Calculated properties

Sr4SnSiO8 [F222] was studied in mBEEF, where its alloy formation enthalpy from the Fddd parent compounds Sr2SiO4 and Sr2SnO4 equals 23.41 meV atom⁻¹.